HF-modified hydroxylated α-cristobalite SiO2(101), starting from 4.9 single silanols per nm² and adsorbing 4.9 HF per nm², 1.63 nm² surface cell
functional: r2SCAN+rVV10
remark: from a provisional projection
bond-averaged H-O ICOHP for added H atoms with O coordination number 1: -8.90 eV
mean H-O bond order (ICOBI) for added H bonded to 1 O: 0.71

an SnS-type monolayer of GeSe, at +2% strain along the armchair axis with the other axis held, uniform polarization reversal at fixed lattice
functional: r2SCAN+rVV10
remark: not checked against measurements; the gap closes away from the polar form, so it's sensitive to the k-mesh
polarisation switching barrier: 457.26 meV per 4-atom cell

amorphous In-Ga-Zn oxide (In:Ga:Zn = 2:3:1), In atom (bonded to 5 O; to 6 O without the defect; 2.50 Å from the defect) at an O vacancy holding two H (charge +2; as one H on metal and a hydroxyl; the missing O was bonded to 2 In, 1 Ga and 1 Zn; nearest metals Ga at 1.8 Å, In at 2.2 Å, Zn at 2.5 Å, In at 2.5 Å and In at 3.6 Å)
functional: r²SCAN
remark: such values missed their lab check, which had only other elements; a learned potential made the glass
indium-115 quadrupolar coupling C_Q: 212 MHz
EFG asymmetry parameter η: 0.43

amorphous indium gallium zinc oxide with an atomic ratio of In:Ga:Zn = 1:1:4, O atom (bonded to 1 In and 3 Zn; 3.46 Å from the defect) at an O vacancy (charge 0; the missing O was bonded to 1 Ga and 2 Zn; nearest metals Zn at 1.5 Å, Ga at 1.6 Å, Zn at 1.8 Å, Zn at 3.4 Å and In at 3.6 Å)
functional: r²SCAN
remark: not checked against measurements; a learned potential made the glass; with the core hole its sign may differ
O 1s BE shift (initial state only) vs. mean O BE of the defect-free film: -0.26 eV
O 1s BE shift (initial state only, same atom, defective minus pristine): 0.03 eV

orthorhombic La3Ni3Zn in Cmcm, r2SCAN-relaxed structure, a < b < c
functional: LAK
Sharvin conductance per unit area through the (001) plane: 0.317 ×10¹⁵ S/m²
Sharvin conductance per unit area through the (100) plane: 0.441 ×10¹⁵ S/m²
Sharvin conductance per unit area through the (010) plane: 0.287 ×10¹⁵ S/m²
Sharvin conductance per unit area through the (110) plane: 0.424 ×10¹⁵ S/m²
Sharvin conductance per unit area through the (101) plane: 0.436 ×10¹⁵ S/m²
Sharvin conductance per unit area through the (011) plane: 0.315 ×10¹⁵ S/m²

baddeleyite-type hafnium oxide, B substituting for Hf, charge state -1, off-site B (interstitial–vacancy-like), free-carrier scattering neglected, directionally averaged
functional: PBEsol (partly with r2SCAN force constants) + T-matrix and Boltzmann transport
remark: the same calculation in r2SCAN missed its lab check on dopants that give free carriers; the defect's scattering is probably a little low; the host's anharmonic force constants fit less well than usual
n_defect for a 10% reduction in κ_L at room temperature: 2.9e+19 cm⁻³
n_defect for a 50% reduction in κ_L at room temperature: 4e+20 cm⁻³

SiHF3 adsorbed on W(110)
functional: detailed balance with unit sticking on optB88-vdW//rev-vdW-DF2
remark: the same calculation in rev-vdW-DF2 missed its lab check on binding energies; some starts fell apart, so it may be short-lived
log10(k_des/s⁻¹) at 200 °C: 12.6
log10(k_des/s⁻¹) at 300 °C: 12.9
log10(k_des/s⁻¹) at 400 °C: 13.1

wurtzite GaN co-doped with Ca (16.7% of cation sites) and Si (16.7% of cation sites), (0001) film, equibiaxial strain +2%, one SQS realization, cell contents Ga32Ca8Si8N48
functional: r2SCAN+rVV10
mean Born effective charge of gallium at right angles to the c axis: 2.70 e
average Born effective charge of Ga along the c axis: 2.77 e
mean Born effective charge of calcium at right angles to the c axis: 2.19 e
average Born effective charge of Ca along the c axis: 2.29 e
mean Born effective charge of silicon at right angles to the c axis: 3.19 e
average Born effective charge of Si along the c axis: 3.19 e

otherwise clean Si0.5Ge0.5(001)-2×1, strained to the lattice of Si (−2.0%), reaction GeH2* → GeH* + H* (decomposition of an adsorbed fragment; the group's H moves to a surface Si atom that is two bonds from its site) bridging the two atoms of one dimer (Si and Si), 2.36 nm² cell
functional: rev-vdW-DF2//r2SCAN+rVV10
remark: not checked against measurements; one random arrangement of the alloy
reaction energy ΔE: -0.21 eV
reaction energy to the product, at the best site found: -0.31 eV

clean Ru(0001) surface, C atom (bonded to H and 2 C, and to Ru of the surface; one of 3 alike) of intact adsorbed aniline, adsorbed at an areal density of 0.99/nm²
functional: r2SCAN on r2SCAN+rVV10 geometries
net Bader charge of the carbon atom in the ground state: 0.00 e
QTAIM charge of C in the presence of the core hole, including the hole's charge: -1.23 e
gain in QTAIM electron population of the adsorbate due to the core hole (exaggerates the charge transfer): 0.85
range of initial-state C 1s core-level shifts among like atoms (max − min): 0.16 eV

HF + SiHBr(SiH3)2 reaction yielding HBr + SiHF(SiH3)2 in water, 1 M in pure H2O, no dissociation, no explicit solvent waters
functional: r2SCAN-D4/SMD//B3LYP-D4
remark: checked against only a few measurements; the continuum hydrates HF too weakly
Gibbs free energy change for the reaction at 25 °C: -14.4 kJ/mol

Al–CH3 scission step Al[MeC(NMe)2](CH3)* → Al[MeC(NMe)2]* + CH3* on RhAl(110) (Al/Rh-terminated), Me-amd: N,N'-dimethylacetamidinate
functional: rev-vdW-DF2
stretched Al-C bond length in the TS geometry (bond breaking): 2.67 Å
imaginary frequency of the transition state (magnitude, rigid slab): 149 cm^-1
q_Bader(ads) at the TS: 0.39 e
ZPE(TS) − ZPE(reactant state): -0.05 eV

CH3CH(CH3)NCHCHNH on the Ni/Si-terminated (111) surface of NiSi
functional: detailed balance with unit sticking on RPBE//rev-vdW-DF2
remark: the same calculation in rev-vdW-DF2 missed its lab check on binding energies; the surface itself rearranges
log10(k_des/s⁻¹) at 200 °C: 0.8
log10(k_des/s⁻¹) at 300 °C: 4.3
log10(k_des/s⁻¹) at 400 °C: 6.6

interstitial Mo in amorphous Nb2O5, ground-state site in each structural model, averaged over models
functional: r2SCAN+rVV10 on r2SCAN geometries
remark: not checked against measurements; a learned potential made the glass
(+6/+5) defect level above the top of the valence band: 1.86 eV
(+5/+1) defect level above the top of the valence band: 2.60 eV
(+1/0) defect level above the top of the valence band: 2.89 eV

amorphous Ga2O3, O vacancy holding one H (charge 0; as H on metal; the missing O was bonded to 2 Ga; nearest metals Ga at 1.2 Å, Ga at 2.2 Å, Ga at 3.2 Å, Ga at 3.5 Å and Ga at 3.5 Å)
functional: LAK on r2SCAN geometries
remark: not checked against measurements; a learned potential made the glass; this form is never the stable one in HSE06
standard deviation of the complete electron paramagnetic resonance line shape from hyperfine coupling to indium, gallium and hydrogen nuclei: 63.6 mT
second-moment width √M_2 of the full In, Ga and H ESR hyperfine envelope omitting the nucleus with the largest share of M_2: 9.8 mT
unpaired-spin participation ratio relative to the cell size (about 180 atoms): 0.026

gas-phase bond fission of ZnHI yielding ZnI + H
functional: r2SCAN-D4//ωB97X-D3(BJ)
remark: not checked against measurements
dissociation energy at 0 K: 3.19 eV

clean (110) surface of RuAl, surface Al atom (bonded to 6 Ru and 3 Al, and to S of the adsorbate; level with the adsorbate-free surface's top heavy atom) beside reacted COS (split into CO (on Ru) and S (on Al and Ru)), adsorbed at an areal density of 1.00/nm²
functional: RPBE ΔSCF on r2SCAN+rVV10 geometries
remark: its lab check passed, but had no case like this; other products may be lower
Al 2p3/2 BE shift from the substrate signal: 0.67 eV

amorphous InGaZnO4 quenched at 270 K/ps, O atom (bonded to 2 In and 2 Zn; 3.42 Å from the defect) at interstitial H (charge +1; as a hydroxyl; nearest metals Ga at 2.3 Å, Ga at 2.5 Å, In at 3.2 Å, Ga at 3.4 Å and In at 3.5 Å)
functional: HSE06 on r2SCAN geometries
remark: such values missed their lab check; a learned potential made the glass; includes a lasting rearrangement of the glass
electric quadrupole coupling constant C_Q of the O-17 nucleus: 3.19 MHz

[TiO(H2O)5]²⁺ + C4H6O6 ⇌ [TiO(C4H6O6)(H2O)4]²⁺ + H2O in water, ligand, in any protonation state: L-tartrate
functional: r2SCAN-D4/SMD//B3LYP-D4 with no outer waters
remark: not checked against measurements, and ωB97M-V/SMD's mean absolute error on binding constants is 8.1 log units
log K_eq at 25 °C: -2.5

gaseous C2F3Cl, name: chlorotrifluoroethylene
functional: binary-encounter-Bethe (BEB) theory on Hartree-Fock orbitals with an ωB97M-V threshold
remark: not checked against measurements
total electron impact ionisation cross-section at 70 eV: 8.11 Å²
total electron impact ionisation cross-section at 100 eV: 8.48 Å²
total electron impact ionisation cross-section at 200 eV: 7.46 Å²
total electron impact ionisation cross-section at 500 eV: 4.77 Å²
total electron impact ionisation cross-section at 1000 eV: 3.00 Å²

the gas-phase reaction AlCl2(hmds) → AlCl2 + hmds, hmds: bis(trimethylsilyl)amido
functional: r2SCAN-D4//PBE0-D3(BJ)
remark: not checked against measurements
bond dissociation enthalpy (BDE) at 298 K: 442.1 kJ/mol

gas-phase protolysis Ru(C2H5)Cp(CO)2 + HCOOH → Ru(HCOO)Cp(CO)2 + C2H6
functional: PW6B95-D3(BJ)//ωB97X-D3(BJ)
remark: the same calculation in ωB97M-V missed its lab check on activation energies; one step's saddle wasn't found in DFT
H(TS) − ΣH(isolated starting reactants) at 298 K for step 1 of 2 on the singlet path: 105.0 kJ/mol

c-boron nitride, H interstitial, charge +1, Cs symmetry, local vibrational mode: the 2nd highest of 2, a bend or wag of H across its bond to N
functional: HSE06 at r2SCAN's lattice
harmonic vibrational frequency: 1535 cm^-1

As dangling bond (backed by two Ga) with added H near the interface of Al2O3 on As-terminated GaAs(001), distance from interface 1 0.7 Å, within GaAs, upper (001) face ending in As and adjoining Al2O3
functional: r²SCAN
remark: one site in one model; a lower structure may be missing; not checked against measurements
ΔE_rxn for passivation at E_F = (E_C + E_V)/2 of GaAs (molecular H2 reservoir, negative = exothermic): -0.23 eV

the gas-phase dissociation CF3CH2OH⁺ → CF3 + CH2OH⁺, parent molecule: 2,2,2-trifluoroethanol
functional: ωB97M-V//ωB97X-D3(BJ)
remark: not checked against measurements
E_diss at 0 K: 0.64 eV

Cl–Si(100)(2×1) with one Si–Cl bond per dimer atom, O atom (in O2S; bonded to S) of reacted SO2 (inserted into a surface Si-Si bond), adsorbed at an areal density of 0.85/nm²
functional: r2SCAN ΔSCF on r2SCAN+rVV10 geometries
remark: its lab check passed, but had no case like this; other products may be lower
O 1s BE (vs. E_vac of the adsorbate-free surface, one-point calibration to experiment): 536.36 eV

amorphous AlOF (a-AlOF), reaction Al* + 3 F* + Sn(acac)2(g) → Al vacancy + AlF2(acac)(g) + SnF(acac)(g) at a top Al atom (originally bonded to 4 F and 2 O), on a reconstructed surface, cell area 1.39 nm²
functional: rev-vdW-DF2//r2SCAN+rVV10
remark: r2SCAN+rVV10 missed its lab check on which materials etch; one site of one small amorphous model
ΔE_overall per atom removed: 3.37 eV

atomic Br adsorbed on clean Cu(111), areal density of adsorbates: 1.14 nm⁻²
functional: r2SCAN+rVV10
shortest Br_ads–Cu_surf bond distance: 2.49 Å

zinc-blende boron phosphide, As interstitial, in the q = -1 charge state
functional: HSE06 (partly with r2SCAN force constants) + T-matrix
remark: not checked against measurements; from a small supercell, whose images affect the defect strongly
phonon-scattering resonance frequency f_res: 4.1 THz

BH2* on Mo(111)
functional: rev-vdW-DF2
net charge of the adsorbed species by Bader analysis: -0.78 e
ΔWF on adsorption, 1.2 nm² per adsorbate: 0.01 eV
harmonic ν_max of the adsorbate: 1928 cm^-1

gaseous SbH2(SMe), name: dihydrido(methanethiolato)antimony
functional: r2SCAN-D4//ωB97X-D3(BJ)
remark: not checked against measurements
vertical ionization energy: 8.80 eV
IP_ad: 8.30 eV
electron affinity E(optimized neutral) − E(optimized anion): 0.42 eV
anion vertical electron detachment energy (VEDE): 1.07 eV

amorphous indium gallium zinc oxide with an atomic ratio of In:Ga:Zn = 1:3:2, O atom (bonded to 3 Ga and 1 Zn at 1.85 to 2.12 Å), pristine structure from quench run 3
functional: HSE06 on r2SCAN geometries
remark: such values missed their lab check; a learned potential made the glass
electric quadrupole coupling constant C_Q of the O-17 nucleus: 2.77 MHz